Sb<sub>2</sub>SiS<sub>3</sub>F<sub>4</sub> in C2 by r2SCAN+rVV10 => calculated Kane parameter E<sub>p</sub> for the transition across the lowest direct bandgap 0.36 eV
LiCu<sub>2</sub>VS<sub>4</sub> in P-42m by r2SCAN+rVV10 => calculated Kane parameter E<sub>p</sub> for the transition across the lowest direct bandgap 0.00 eV